Computed values

amorphous Ga-Zn oxide (Ga:Zn = 2:1), O atom (bonded to 2 Ga and 1 Zn at 1.89 to 1.90 Å), defect-free, quenched sample 8 by LAK on r2SCAN geometries (remark: such values missed their lab check; a learned potential made the glass) → C_Q (e²qQ/h) of ¹⁷O 5.38 MHz
amorphous In-Ga-Zn oxide (In:Ga:Zn = 1:4:1), O atom (bonded to 2 Ga; 2.99 Å from the defect) at an O vacancy holding one H (charge -1; as H on metal; the missing O was bonded to 2 Ga and 1 Zn; nearest metals Ga at 1.3 Å, Ga at 1.7 Å, Zn at 2.1 Å, Ga at 3.0 Å and Ga at 3.5 Å) by LAK on r2SCAN geometries (remark: such values missed their lab check; a learned potential made the glass; metals trap two of the electrons, and in HSE06 such forms are almost never as stable as charge +1) → C_Q (e²qQ/h) of ¹⁷O -4.69 MHz
non-crystalline In-Zn oxide of metal composition In:Zn = 5:1, O atom (bonded to 4 In; 3.61 Å from the defect) at an O vacancy (charge +2; the missing O was bonded to 4 In; nearest metals In at 2.1 Å, In at 2.4 Å, In at 2.6 Å, In at 3.1 Å and In at 3.1 Å) by LAK on r2SCAN geometries (remark: such values missed their lab check; a learned potential made the glass) → C_Q (e²qQ/h) of ¹⁷O -2.63 MHz
amorphous In-Ga-Zn oxide (In:Ga:Zn = 3:2:1), O atom (bonded to 4 In at 2.20 to 2.23 Å), defect-free, quenched sample 8 by r2SCAN with semicore states (remark: such values missed their lab check; a learned potential made the glass) → C_Q (e²qQ/h) of ¹⁷O -1.95 MHz
non-crystalline In-Ga oxide of metal composition In:Ga = 1:5, O atom (bonded to 1 In and 2 Ga; 2.45 Å from the defect) at an O vacancy (charge +2; the missing O was bonded to 1 In and 2 Ga; nearest metals Ga at 2.1 Å, Ga at 2.3 Å, In at 2.4 Å, Ga at 3.1 Å and Ga at 3.2 Å) by DFT-r2SCAN (remark: such values missed their lab check; a learned potential made the glass; includes a lasting rearrangement of the glass) → C_Q (e²qQ/h) of ¹⁷O 6.21 MHz, asymmetry parameter of the nuclear quadrupole interaction 0.09
non-crystalline Ga-Zn oxide of metal composition Ga:Zn = 5:1, O atom (bonded to 3 Ga; 3.36 Å from the defect) at interstitial H (charge -1; as a hydroxyl; nearest metals Ga at 2.4 Å, Ga at 2.6 Å, Zn at 2.7 Å, Ga at 3.0 Å and Ga at 3.2 Å) by HSE06 on r2SCAN geometries (remark: such values missed their lab check; a learned potential made the glass; metals trap two of the electrons; includes a lasting rearrangement of the glass) → C_Q (e²qQ/h) of ¹⁷O 5.20 MHz
non-crystalline In-Zn oxide of metal composition In:Zn = 1:5, O atom (bonded to 1 In and 3 Zn; 3.37 Å from the defect) at interstitial H (charge -1; as a hydroxyl; nearest metals Zn at 2.5 Å, Zn at 2.6 Å, Zn at 2.6 Å, Zn at 2.7 Å and In at 2.7 Å) by HSE06 on r2SCAN geometries (remark: such values missed their lab check; a learned potential made the glass; it may ionize in a larger cell; metals trap two of the electrons, and in HSE06 such forms are almost never as stable as charge +1; includes a lasting rearrangement of the glass) → C_Q (e²qQ/h) of ¹⁷O 4.28 MHz
amorphous oxide with a metal composition of In:Ga:Zn = 1:3:6, O atom (bonded to 1 In and 3 Zn; 2.61 Å from the defect) at an O vacancy (charge 0; the missing O was bonded to 1 Ga and 3 Zn; nearest metals Zn at 1.4 Å, Ga at 1.6 Å, Zn at 2.4 Å, Zn at 2.6 Å and Zn at 3.3 Å) by DFT-r2SCAN (remark: such values missed their lab check; a learned potential made the glass; includes a lasting rearrangement of the glass) → C_Q (e²qQ/h) of ¹⁷O 2.48 MHz, asymmetry parameter of the nuclear quadrupole interaction 0.09
amorphous oxide with a metal composition of In:Ga:Zn = 2:1:3, O atom (bonded to 3 In; 3.60 Å from the defect) at an O vacancy holding two H (charge +2; as one H on metal and a hydroxyl; the missing O was bonded to 1 Ga and 3 Zn; nearest metals Zn at 1.9 Å, Zn at 2.0 Å, Zn at 2.3 Å, Ga at 3.1 Å and Zn at 3.4 Å) by DFT-r2SCAN (remark: such values missed their lab check; a learned potential made the glass) → C_Q (e²qQ/h) of ¹⁷O 4.71 MHz, asymmetry parameter of the nuclear quadrupole interaction 0.47
amorphous In-Ga oxide (In:Ga = 2:1), O atom (bonded to 1 In and 2 Ga at 1.83 to 2.16 Å), defect-free, quenched sample 7 by LAK on r2SCAN geometries (remark: such values missed their lab check; a learned potential made the glass) → C_Q (e²qQ/h) of ¹⁷O 2.05 MHz
amorphous oxide with a metal composition of In:Ga:Zn = 2:3:1, O atom (bonded to 3 In at 2.05 to 2.10 Å), defect-free quenched configuration #3 by r2SCAN with semicore states (remark: such values missed their lab check; a learned potential made the glass) → C_Q (e²qQ/h) of ¹⁷O 5.78 MHz
amorphous In-Zn oxide (In:Zn = 2:1), O atom (bonded to 3 In and 1 Zn at 2.04 to 2.21 Å), defect-free, quenched sample 8 by LAK on r2SCAN geometries (remark: such values missed their lab check; a learned potential made the glass) → C_Q (e²qQ/h) of ¹⁷O -2.27 MHz
glassy Ga<sub>2</sub>O<sub>3</sub>, O atom (bonded to 3 Ga; 2.64 Å from the defect) at an O vacancy (charge 0; the missing O was bonded to 3 Ga; nearest metals Ga at 1.6 Å, Ga at 1.6 Å, Ga at 2.7 Å, Ga at 3.1 Å and Ga at 3.6 Å) by DFT-r2SCAN (remark: such values missed their lab check; a learned potential made the glass) → C_Q (e²qQ/h) of ¹⁷O 5.83 MHz, asymmetry parameter of the nuclear quadrupole interaction 0.31
non-crystalline In-Ga oxide of metal composition In:Ga = 1:2, O atom (bonded to 2 In and 2 Ga; 3.37 Å from the defect) at interstitial H (charge +1; as a hydroxyl; nearest metals Ga at 2.3 Å, In at 2.6 Å, In at 2.6 Å, Ga at 2.7 Å and Ga at 2.7 Å) by HSE06 on r2SCAN geometries (remark: such values missed their lab check; a learned potential made the glass) → C_Q (e²qQ/h) of ¹⁷O 2.67 MHz
non-crystalline In-Zn oxide of metal composition In:Zn = 1:2, O atom (bonded to 2 In and 2 Zn; 2.69 Å from the defect) at an O vacancy with two H 4.1 and 4.2 Å away (charge 0; as two H on metals; the missing O was bonded to 4 In; the metals nearest to the vacant site are In at 2.3 Å, In at 2.6 Å, In at 2.6 Å, In at 2.8 Å and Zn at 3.0 Å) by HSE06 on r2SCAN geometries (remark: such values missed their lab check; a learned potential made the glass) → C_Q (e²qQ/h) of ¹⁷O 3.72 MHz
non-crystalline In-Ga oxide of metal composition In:Ga = 3:1, O atom (bonded to 3 In; to 4 In without the defect; 1.56 Å from the defect) at interstitial H (charge -1; as a hydroxyl; nearest metals In at 2.5 Å, In at 2.5 Å, In at 2.6 Å, In at 2.8 Å and In at 3.2 Å) by DFT-r2SCAN (remark: such values missed their lab check; a learned potential made the glass; metals trap two of the electrons, and in HSE06 such forms are almost never as stable as charge +1; includes a lasting rearrangement of the glass; the sign means little, as η is near 1) → C_Q (e²qQ/h) of ¹⁷O -2.07 MHz, asymmetry parameter of the nuclear quadrupole interaction 0.92